Calculated properties

crystal	case	method	remark	most stable defect charge state with the Fermi energy at the amorphous La2O3 valence-band edge [e]	equilibrium charge state at E_F = E_C in a-La2O3 [e]
a-La2O3/a-SiO2 interface with a nearby oxygen vacancy	6.1 Å from interface 1 on the amorphous La2O3 side	TASK	one site in one model; shallow levels aren't counted; a nearby site is lower; a lower state of another sort isn't counted; includes a wider rearrangement of the stack; a lower structure may be missing	2	-1
a-La2O3/a-HfO2 interface with a nearby oxygen vacancy	interface 1, depth 1.3 Å into a-HfO2, CN(Hf) = 3, CN(La) = 1	HISS	one site in one model; shallow levels aren't counted; the defect moves or rebonds away from this site; a lower structure may be missing	2	-2